{"compound": "α-cristobalite SiO2(101) with 4.9 single silanols per nm²", "system": "band of the Si-O stretch of OH bonded to Si (mixed with the motion of the slab's own bonds; bend of OH bonded to Si; 5 modes per cell) at the reacting site before the step Hf-O-H* + TiCl4 → Hf-O-TiCl3* + HCl (earlier: HfCl4 binds at O-H and loses Cl as HCl, then H2O replaces the grafted group's Cl with OH, releasing HCl (three times)), 1.6 nm² cell", "method": "r2SCAN+rVV10", "remark": "not checked against measurements", "IR intensity per cell from the dynamic dipole normal to the surface [km/mol]": 320}